DFT results

Q: What does GGA-PBEsol give for Be3N2 [P63/mmc] (+3% biaxial strain in the (0001) plane)?
A: The effective mass of electrons is 0.35 m₀.

Task: estimate the HSE result for Co3Pt2Fe3 [No. 166].
Answer: atomic volume 13.3 Å³/atom